Computed values

compound, symmetry, system, method, result
Co5 Ga1 Mn4, P4/mmm, "Co-site Fe (next to 6 Co and 8 Mn), 1 of 20 replaced", r2SCAN+rVV10, DOS near E_F (about ±0.4 eV) 0.784 states/eV per atom; spin polarization near E_F 36.12 %; total spin moment m_s of the cell 71.02 Bohr magnetons; maximum atom-resolved spin moment 3.155 Bohr magnetons
Ir6 Nb1 V1, P6̄m2, -, rMGGAC, DOS near E_F (about ±0.4 eV) 0.436 states/eV per atom
Ba10 Bi4 O3, I4/mmm, -, r2SCAN, DOS near E_F (about ±0.4 eV) 0.480 states/eV per atom
Al8 Ca1 Sr3, P3m1, "Al-site Sn (site 1 of 4), 1 of 24 replaced", TASK, DOS near E_F (about ±0.4 eV) 0.406 states/eV per atom